wurtzstannite Cu2HgGeS4 by r2SCAN -> exothermicity of the O2 uptake reaction 4.73 eV per molecule, relative mass taken up as O2 in the first step 1.2 %
FeAsTe [P21/c] by r2SCAN+rVV10 (remark: the crystal is unstable) -> exothermicity of the O2 uptake reaction 6.26 eV per molecule
KInSn2S6 [C2/m] by r2SCAN+rVV10 (remark: the crystal is unstable) -> exothermicity of the O2 uptake reaction 4.65 eV per molecule
CsAu3Se2 [P-3m1] by r2SCAN+rVV10 -> exothermicity of the O2 uptake reaction 3.10 eV per molecule, relative mass taken up as O2 in the first step 2.7 %
Te2S7 [C2] by r2SCAN+rVV10 (remark: the crystal is unstable) -> exothermicity of the O2 uptake reaction 3.72 eV per molecule
K4Ra2SnAs4 [P6_1] by r2SCAN+rVV10 -> exothermicity of the O2 uptake reaction 6.91 eV per molecule, relative mass taken up as O2 in the first step 6.2 %
Cs2Hg6Te7 [P4_2nm] by r2SCAN+rVV10 (remark: the crystal is unstable) -> exothermicity of the O2 uptake reaction 3.96 eV per molecule
Ir2Te3 [Pbcn] by r2SCAN+rVV10 (remark: the crystal is unstable) -> exothermicity of the O2 uptake reaction 3.40 eV per molecule
Cu3N2I3 [Pmma] by r2SCAN (remark: the crystal is unstable) -> exothermicity of the O2 uptake reaction 3.47 eV per molecule
Er2AlSi2 [Immm] by r2SCAN -> exothermicity of the O2 uptake reaction 11.00 eV per molecule, relative mass taken up as O2 in the first step 6.0 %
Hg2GeSe4 [I-4] by r2SCAN+rVV10 -> exothermicity of the O2 uptake reaction 4.71 eV per molecule, relative mass taken up as O2 in the first step 4.1 %
Ti5Mo5Ge2B4 [Cm], species: O2 by r2SCAN -> exothermicity of the O2 uptake reaction 9.75 eV per molecule, relative mass taken up as O2 in the first step 1.5 %
KPt2S3 [R-3m] by r2SCAN -> exothermicity of the O2 uptake reaction 4.61 eV per molecule, relative mass taken up as O2 in the first step 6.1 %
chalcopyrite AgInS2 [I-42d] by r2SCAN+rVV10 -> exothermicity of the O2 uptake reaction 3.98 eV per molecule, relative mass taken up as O2 in the first step 33.5 %
BaS2 [C2/c] by r2SCAN -> exothermicity of the O2 uptake reaction 4.90 eV per molecule, relative mass taken up as O2 in the first step 15.9 %
PbBiTe4 [P-3m1] by r2SCAN+rVV10 (remark: the crystal is unstable) -> exothermicity of the O2 uptake reaction 3.87 eV per molecule